Computed values

| Formula | Case | Theory | Remark | Slope of the defect formation energy versus biaxial strain in the (110) plane (tensile positive) [meV/%] | dE_f/dε (uniaxial stress ∥ [100], tensile ε > 0) [meV/%] |
|---|---|---|---|---|---|
| bcc Nb | substitutional Au (Au_Nb) | PBEsol | this method makes the host too soft in shear; this method missed its lab check | 10 | 6 |